Simulation summary

- ZnMg3Hg2S6 (Cm, no. 8): RS-DDH calculated VBM–CBM gap 2.35 eV
- pyrochlore Ti2Lu2O7, (001) biaxial strain, ε = +1%: LDA (VWN) calculated VBM–CBM gap 2.48 eV
- YTlSnI6 (P312), on the lattice of YTlGeI6: HSE06 hybrid DFT calculated VBM–CBM gap 3.17 eV
- In2AlGaAs2Sb2 (Pm): SG4 calculated VBM–CBM gap 0.00 eV
- Pt2MnNb (I4/mmm, no. 139): HSE06 hybrid DFT (remark: not the ground state) calculated VBM–CBM gap 0.00 eV
- InRu2Nb (I4/mmm, no. 139): GGA-PBEsol calculated VBM–CBM gap 0.00 eV
- Zn2CdSeTe2 (P2, no. 3), -1.2% uniaxial deformation along [010]: DD-PBE0 calculated VBM–CBM gap 0.67 eV
- GeZr2S3Se3 (P3m1, no. 156), (10-10) biaxial strain, ε = +1.5%: HSE06 hybrid DFT calculated VBM–CBM gap 0.49 eV
- Au6PdCd (I4/mmm, no. 139), at 6 gigapascals: rVV10 calculated VBM–CBM gap 0.00 eV
- Hf3ZrN2 (Amm2): HISS calculated VBM–CBM gap 0.00 eV
- MoWNbC3 (Cm, no. 8): HSE06 hybrid DFT calculated VBM–CBM gap 0.00 eV
- Zn3SSeTe (Cm, no. 8), shear strain of +3.38% between the [001] and [010] directions: HSE06 hybrid DFT calculated VBM–CBM gap 2.11 eV
- Cr3W2Si (Amm2, no. 38): optB88-vdW calculated VBM–CBM gap 0.00 eV
- CdMgSe2 (P-4m2, no. 115), (100) biaxial strain, ε = -1.5%: DFT-LDA calculated VBM–CBM gap 1.27 eV
- InBiO3 (R3c, no. 161): r²SCAN50 calculated VBM–CBM gap 7.62 eV
- ThCs2Rb2O4 (C2/m, no. 12): DD-r²SCANH calculated VBM–CBM gap 4.10 eV